Computed values

Within transition-state theory on optB88-vdW//r2SCAN+rVV10, tetraisopropoxohafnium adsorbed on a-HfO$_{2}$ slab with 6.7 surface OH per nm² (in-plane cell area 2.39 nm², pressure of the gas 10 Pa) (remark: not checked against measurements; one patch of a glass that a learned potential made) is found to have a log10 of the equilibrium fractional coverage of the molecular (non-dissociated) precursor state at 250 °C, ignoring its reactions of 0.0.